{"compound": "TiAgZn6", "space_group": "Amm2", "method": "r²SCAN", "enthalpy of formation [eV/atom]": -0.09}
{"compound": "LaSc2Pd3", "space_group": "P4/mmm", "method": "r²SCAN", "enthalpy of formation [eV/atom]": -0.85}
{"compound": "Li2BeI4", "space_group": "I-42m, No. 121", "method": "r²SCAN+rVV10", "enthalpy of formation [eV/atom]": -1.03}
{"compound": "V5WRu6", "space_group": "P2/m, No. 10", "method": "r²SCAN", "enthalpy of formation [eV/atom]": -0.21}
{"compound": "Li2YSbO", "space_group": "P4/mmm", "method": "r²SCAN", "enthalpy of formation [eV/atom]": -1.80}
{"compound": "NaMg4P3", "space_group": "R-3m", "method": "r²SCAN", "enthalpy of formation [eV/atom]": -0.77}
{"compound": "LaIr2GaGe", "space_group": "P4/nmm, No. 129", "method": "r²SCAN", "enthalpy of formation [eV/atom]": -0.87}
{"compound": "Rb3SBr", "space_group": "Pnma, No. 62", "method": "r²SCAN+rVV10", "enthalpy of formation [eV/atom]": -1.50}
{"compound": "CSO3ClF3", "space_group": "P2_1/c, No. 14", "method": "r²SCAN+rVV10", "enthalpy of formation [eV/atom]": -1.43}
{"compound": "ZrTiV4", "space_group": "I-4m2, No. 119", "method": "r²SCAN", "enthalpy of formation [eV/atom]": 0.09}
{"compound": "V2Pt9Al", "space_group": "P4/mmm, No. 123", "method": "r²SCAN", "enthalpy of formation [eV/atom]": -0.60}
{"compound": "YSc2HfRh4", "space_group": "R-3m, No. 166", "method": "r²SCAN", "enthalpy of formation [eV/atom]": -0.97}
{"compound": "Y4Au3In", "space_group": "P4/mmm, No. 123", "method": "r²SCAN", "enthalpy of formation [eV/atom]": -0.82}
{"compound": "C20H23N3O7", "space_group": "P1, No. 1", "method": "r²SCAN+rVV10", "enthalpy of formation [eV/atom]": -0.35}
{"compound": "KCeGeS4", "space_group": "P2_1, No. 4", "method": "r²SCAN+rVV10", "enthalpy of formation [eV/atom]": -1.48}
{"compound": "Hf2WCr3", "space_group": "R-3m, No. 166", "method": "r²SCAN", "enthalpy of formation [eV/atom]": 0.04}
{"compound": "C16H7CuN9", "space_group": "P-1, No. 2", "method": "r²SCAN+rVV10", "enthalpy of formation [eV/atom]": 0.21}
{"compound": "Ca2CuO2F2", "space_group": "I4/mmm", "method": "r²SCAN", "enthalpy of formation [eV/atom]": -2.96}
{"compound": "Zr2TiZn6", "space_group": "P6/mmm, No. 191", "method": "r²SCAN", "enthalpy of formation [eV/atom]": -0.29}
{"compound": "FrV5Te8", "space_group": "C2/m, No. 12", "method": "r²SCAN+rVV10", "enthalpy of formation [eV/atom]": -0.66}
{"compound": "Rb3BiSb2O6", "space_group": "P-3m1", "method": "r²SCAN", "enthalpy of formation [eV/atom]": -1.59}
{"compound": "Lu4NiGa12", "space_group": "Im-3m, No. 229", "method": "r²SCAN", "enthalpy of formation [eV/atom]": -0.54}
{"compound": "Y2Pt3AgSn4", "space_group": "P-4m2, No. 115", "method": "r²SCAN", "enthalpy of formation [eV/atom]": -0.73}
{"compound": "NaAlTa(PO4)3", "space_group": "R3c, No. 161", "method": "r²SCAN", "enthalpy of formation [eV/atom]": -2.74}
{"compound": "Hg3SiSe2F6", "space_group": "P-3m1, No. 164", "method": "r²SCAN+rVV10", "enthalpy of formation [eV/atom]": -1.99}
{"compound": "RbAuBi2", "space_group": "P2/m, No. 10", "method": "r²SCAN+rVV10", "enthalpy of formation [eV/atom]": -0.27}
{"compound": "UPb3", "space_group": "Pm-3m, No. 221", "method": "r²SCAN", "enthalpy of formation [eV/atom]": -0.14, "measured": "formation enthalpy = -65.92 kJ/mol (AuCu3 type, 298.15 K)"}
{"compound": "Sr3Ag2Zn9", "space_group": "Immm, No. 71", "method": "r²SCAN", "enthalpy of formation [eV/atom]": -0.22}
{"compound": "K2Ga2Sn", "space_group": "I4/mmm", "method": "r²SCAN", "enthalpy of formation [eV/atom]": -0.20}
{"compound": "Sr4Tc3O10", "space_group": "I4/mmm, No. 139", "method": "r²SCAN", "enthalpy of formation [eV/atom]": -2.51}
{"compound": "Fe6CN2", "space_group": "C2/m, No. 12", "method": "r²SCAN", "enthalpy of formation [eV/atom]": 0.06}
{"compound": "clinopyroxene CaCoGe2O6", "method": "r²SCAN+U", "enthalpy of formation [eV/atom]": -2.16}